Relaxed structures from a DFT study of the recoil ejection of Br from the surface of aminated monoclinic HfO2(001), with 3.8 bridging NH2 and 3.8 bridging OH per nm², then modified (NH2 replaced by Br: 0.9 per nm²)

They can include metastable forms, forms that only their symmetry keeps from distorting, and reference structures, such as a clean host or a free molecule. Many lattices were held, and may come from another functional. Learned potentials proposed many of the starting structures, and made any amorphous part.

A slab (1 Br, 22 H, 32 Hf, 7 N and 64 O atoms), relaxed in r2SCAN with the first 40 atoms held:
126
Lattice="10.179 0 0 0 10.3684 0 0 0 27" pbc="T T F"
H 9.373 1.047 2
H 4.284 1.05 2.001
H 4.287 6.232 2
H 9.374 6.232 2.001
H 3.098 2.048 2.49
H 8.188 2.046 2.488
H 3.101 7.231 2.486
H 8.187 7.23 2.488
N 3.767 1.36 2.815
N 8.857 1.359 2.814
N 3.769 6.543 2.813
N 8.856 6.543 2.815
O 4.429 3.962 3.258
O 9.518 3.962 3.258
O 4.428 9.146 3.258
O 9.518 9.146 3.258
H 0.518 0.019 3.366
H 5.608 0.019 3.365
H 0.519 5.203 3.365
H 5.607 5.203 3.369
O 1.145 0.739 3.639
O 6.234 0.739 3.64
O 1.146 5.925 3.638
O 6.234 5.923 3.642
Hf 2.993 4.974 4.156
Hf 8.082 4.974 4.157
Hf 2.992 10.159 4.157
Hf 8.082 10.158 4.157
Hf 5.071 2.413 4.382
Hf 10.161 2.412 4.382
Hf 5.071 7.597 4.382
Hf 10.16 7.596 4.382
O 1.775 3.385 4.637
O 6.864 3.384 4.637
O 1.775 8.568 4.637
O 6.864 8.569 4.637
O 3.574 1.24 5.471
O 8.664 1.239 5.47
O 3.574 6.424 5.47
O 8.663 6.423 5.471
O 4.03 3.897 5.776
O 9.117 3.894 5.783
O 4.027 9.078 5.789
O 9.122 9.082 5.779
O 0.79 1.684 6.299
O 5.873 1.692 6.312
O 0.791 6.865 6.298
O 5.874 6.876 6.312
Hf 2.454 2.783 6.645
Hf 7.544 7.967 6.645
Hf 7.547 2.774 6.654
Hf 2.447 7.97 6.655
Hf 4.715 0.222 7.105
Hf 9.798 0.235 7.102
Hf 4.71 5.408 7.099
Hf 9.794 5.413 7.101
O 6.431 9.503 7.34
O 1.304 4.283 7.371
O 6.424 4.306 7.35
O 1.32 9.49 7.362
O 3.138 1.344 8.036
O 8.238 1.35 8.045
O 3.14 6.534 8.043
O 8.229 6.535 8.038
O 3.603 3.85 8.345
O 8.719 3.864 8.384
O 3.609 9.047 8.393
O 8.719 9.052 8.358
O 0.388 6.115 8.931
O 0.393 0.939 8.954
O 5.46 0.878 8.965
O 5.439 6.048 8.965
Hf 7.135 4.936 9.276
Hf 2.066 4.973 9.268
Hf 7.156 10.141 9.273
Hf 2.071 10.175 9.284
Hf 4.245 2.35 9.691
Hf 9.392 2.392 9.734
Hf 4.262 7.534 9.715
Hf 9.353 7.557 9.678
O 5.993 8.621 9.921
O 5.97 3.442 9.964
O 0.893 8.682 9.999
O 0.879 3.549 10.079
O 2.81 1.175 10.622
O 7.859 1.238 10.61
O 2.753 6.371 10.642
O 7.83 6.419 10.588
O 3.219 3.876 10.962
O 8.24 3.93 11.027
O 8.298 9.114 11.005
O 3.215 9.045 11.087
O 10.166 6.832 11.546
O 0.029 1.696 11.619
O 5.062 1.654 11.603
O 5.086 6.842 11.579
Hf 6.687 2.771 11.888
Hf 6.704 7.964 11.854
Hf 1.497 8.065 11.892
Hf 1.562 2.994 12.025
Hf 3.952 5.295 12.234
Hf 4.012 0.121 12.277
Hf 8.96 0.289 12.277
Hf 8.893 5.466 12.276
O 5.741 9.524 12.582
O 0.327 4.335 12.72
O 5.632 4.285 12.673
O 0.46 9.484 12.695
O 2.533 1.418 13.136
O 7.809 1.723 13.163
O 2.692 6.869 13.185
O 7.795 6.928 13.167
N 2.856 4.107 13.67
H 2.999 7.331 13.986
H 2.334 1.177 14.052
H 8.301 8.548 14.139
H 3.415 3.445 14.201
H 8.241 3.377 14.195
N 8.17 4.404 14.232
N 8.319 9.576 14.239
H 2.215 4.583 14.297
H 7.201 4.663 14.417
H 7.39 9.891 14.52
Br 3.557 9.535 14.81
H 8.747 4.742 15.001
H 8.981 9.803 14.98
